* CuAl2-type Zr2Ni: HSE calculated band-gap energy 0.00 eV [observed: band gap 0 eV (a metal, no gap)]
* ZrPdAl2 (space group Cmcm): r²SCAN average volume per atom 17.0 Å3/atom